Simulation summary

formula  space group  method  result
intermetallic BaPtBi2  Cmcm  r2SCAN+rVV10  electron occupation of the 6p subshell per bismuth atom 3.7; Bi 6p-band center vs. E_F (occupied states) -2.96 eV
Ca3Pd7Ga4  C2/m  r2SCAN  electron occupation of the 4d subshell per palladium atom 9.4; Pd 4d-band center vs. E_F (occupied states) -3.19 eV; electron occupation of the 4s subshell per gallium atom 1.4; Ga 4s-band center vs. E_F (occupied states) -6.62 eV; electron occupation of the 4p subshell per gallium atom 2.3; Ga 4p-band center vs. E_F (occupied states) -2.94 eV
intermetallic RuRh9Pt2  P4/mmm  r2SCAN  electron occupation of the 4d subshell per ruthenium atom 7.1; Ru 4d-band center vs. E_F (occupied states) -3.14 eV; electron occupation of the 4d subshell per rhodium atom 8.1; Rh 4d-band center vs. E_F (occupied states) -3.10 eV; electron occupation of the 5d subshell per platinum atom 8.8; Pt 5d-band center vs. E_F (occupied states) -4.02 eV
intermetallic Tm2Os3Ga10  P4/mbm  r2SCAN  electron occupation of the 5d subshell per thulium atom 2.3; Tm 5d-band center vs. E_F (occupied states) -3.04 eV; electron occupation of the 5d subshell per osmium atom 7.1; Os 5d-band center vs. E_F (occupied states) -2.52 eV; electron occupation of the 4s subshell per gallium atom 1.0; Ga 4s-band center vs. E_F (occupied states) -7.17 eV
intermetallic Ca3Zn2In3  Cmcm  r2SCAN  electron occupation of the 3d subshell per zinc atom 10; Zn 3d-band center vs. E_F (occupied states) -7.30 eV; electron occupation of the 5s subshell per indium atom 1.5; In 5s-band center vs. E_F (occupied states) -5.40 eV; electron occupation of the 5p subshell per indium atom 3.2; In 5p-band center vs. E_F (occupied states) -1.77 eV
ordered Hg0.25Cd0.75Te  P-43m  r2SCAN+rVV10  electron occupation of the 5d subshell per mercury atom 10; Hg 5d-band center vs. VBM (occupied states) -6.69 eV; electron occupation of the 4d subshell per cadmium atom 10; Cd 4d-band center vs. VBM (occupied states) -8.41 eV; electron occupation of the 5s subshell per tellurium atom 1.9; Te 5s-band center vs. VBM (occupied states) -10.94 eV
C5N2S3Cl3  P21/c  r2SCAN+rVV10  electron occupation of the 2p subshell per carbon atom 2.3; C 2p-band center vs. VBM (occupied states) -6.77 eV; electron occupation of the 2p subshell per nitrogen atom 3.4; N 2p-band center vs. VBM (occupied states) -5.12 eV; electron occupation of the 3p subshell per sulfur atom 3.6; S 3p-band center vs. VBM (occupied states) -4.97 eV
intermetallic Pd15Zn4Bi  P4/mmm  r2SCAN  electron occupation of the 6p subshell per bismuth atom 2.9; Bi 6p-band center vs. E_F (occupied states) -4.54 eV
intermetallic MgTa2Ni9  P4/mmm  r2SCAN  electron occupation of the 5d subshell per tantalum atom 4.1; Ta 5d-band center vs. E_F (occupied states) -4.11 eV; electron occupation of the 3d subshell per nickel atom 8.9; Ni 3d-band center vs. E_F (occupied states) -2.59 eV
intermetallic CrRh4Ir  Cmmm  r2SCAN  electron occupation of the 3d subshell per chromium atom 4.9; Cr 3d-band center vs. E_F (occupied states) -2.38 eV; electron occupation of the 4d subshell per rhodium atom 8.2; Rh 4d-band center vs. E_F (occupied states) -3.07 eV; electron occupation of the 5d subshell per iridium atom 7.8; Ir 5d-band center vs. E_F (occupied states) -3.66 eV
cadmium gallium chromium oxide (CdGaCrO4)  Imma  r2SCAN+U  electron occupation of the 3d subshell per chromium atom 4.1; Cr 3d-band center vs. VBM (occupied states) -1.84 eV; electron occupation of the 2p subshell per oxygen atom 5.1; O 2p-band center vs. VBM (occupied states) -3.10 eV
Au3Ga  Imm2  r2SCAN  electron occupation of the 5d subshell per gold atom 9.7; Au 5d-band center vs. E_F (occupied states) -4.65 eV; electron occupation of the 4s subshell per gallium atom 1.3; Ga 4s-band center vs. E_F (occupied states) -7.13 eV; electron occupation of the 4p subshell per gallium atom 2.4; Ga 4p-band center vs. E_F (occupied states) -4.51 eV
C9H11ClN6O2  P21  r2SCAN+rVV10  electron occupation of the 2p subshell per carbon atom 2.5; C 2p-band center vs. VBM (occupied states) -5.45 eV; electron occupation of the 1s subshell per hydrogen atom 0.7; H 1s-band center vs. VBM (occupied states) -5.31 eV; electron occupation of the 2p subshell per oxygen atom 4.6; O 2p-band center vs. VBM (occupied states) -3.17 eV
BaIn11Sn  C2/m  r2SCAN  electron occupation of the 5s subshell per tin atom 1.5; Sn 5s-band center vs. E_F (occupied states) -6.62 eV; electron occupation of the 5p subshell per tin atom 2.5; Sn 5p-band center vs. E_F (occupied states) -3.03 eV
KTbGeS4  P21  r2SCAN+rVV10  electron occupation of the 3p subshell per potassium atom 6.0; K 3p-band center vs. VBM (occupied states) -12.79 eV; electron occupation of the 5d subshell per terbium atom 1.7; electron occupation of the 4s subshell per germanium atom 1.1; Ge 4s-band center vs. VBM (occupied states) -9.82 eV; electron occupation of the 4p subshell per germanium atom 2.2
intermetallic TiCoRuZn  P4mm  r2SCAN  electron occupation of the 3d subshell per titanium atom 2.9; Ti 3d-band center vs. E_F (occupied states) -2.19 eV; electron occupation of the 3d subshell per cobalt atom 7.9; Co 3d-band center vs. E_F (occupied states) -1.87 eV; electron occupation of the 4d subshell per ruthenium atom 7.6; Ru 4d-band center vs. E_F (occupied states) -2.23 eV
scandium cobalt platinum carbide (Sc2CoPtC)  P4/mmm  r2SCAN  electron occupation of the 2p subshell per carbon atom 3.6; C 2p-band center vs. E_F (occupied states) -3.71 eV
Li2Ba2SbP  P-6m2  r2SCAN+rVV10  electron occupation of the 5p subshell per barium atom 6.0; Ba 5p-band center vs. VBM (occupied states) -13.30 eV; electron occupation of the 5s subshell per antimony atom 1.7; Sb 5s-band center vs. VBM (occupied states) -8.03 eV; electron occupation of the 5p subshell per antimony atom 5.0; Sb 5p-band center vs. VBM (occupied states) -1.18 eV
Heusler Co2NbAl  Fm-3m  r2SCAN  electron occupation of the 3d subshell per cobalt atom 7.8; Co 3d-band center vs. E_F (occupied states) -2.20 eV; electron occupation of the 4d subshell per niobium atom 4.4; Nb 4d-band center vs. E_F (occupied states) -3.01 eV; electron occupation of the 3p subshell per aluminum atom 2.5; Al 3p-band center vs. E_F (occupied states) -3.41 eV
intermetallic Ba3Rh7In2  R-3m  r2SCAN  electron occupation of the 5p subshell per indium atom 2.1; In 5p-band center vs. E_F (occupied states) -2.97 eV
Y4SiS3  I4/mmm  r2SCAN  electron occupation of the 4d subshell per yttrium atom 2.1; electron occupation of the 3p subshell per silicon atom 3.2; Si 3p-band center vs. E_F (occupied states) -2.20 eV; electron occupation of the 3p subshell per sulfur atom 4.7; S 3p-band center vs. E_F (occupied states) -5.20 eV
C8H8O2Se  P-1  r2SCAN+rVV10  electron occupation of the 2p subshell per carbon atom 2.7; C 2p-band center vs. VBM (occupied states) -5.10 eV; electron occupation of the 1s subshell per hydrogen atom 0.7; H 1s-band center vs. VBM (occupied states) -5.52 eV; electron occupation of the 2p subshell per oxygen atom 4.5; O 2p-band center vs. VBM (occupied states) -4.58 eV
intermetallic LaIrAl2  Cmcm  r2SCAN  electron occupation of the 5d subshell per lanthanum atom 2.1; La 5d-band center vs. E_F (occupied states) -2.54 eV; electron occupation of the 4f subshell per lanthanum atom 0.2; La 4f-band center vs. E_F (occupied states) -1.81 eV; electron occupation of the 5d subshell per iridium atom 8.2; Ir 5d-band center vs. E_F (occupied states) -3.05 eV
intermetallic HoNiSn  Pnma  r2SCAN  electron occupation of the 5d subshell per holmium atom 2.2; Ho 5d-band center vs. E_F (occupied states) -2.41 eV; electron occupation of the 3d subshell per nickel atom 8.9; Ni 3d-band center vs. E_F (occupied states) -1.72 eV; electron occupation of the 5s subshell per tin atom 1.3; Sn 5s-band center vs. E_F (occupied states) -7.92 eV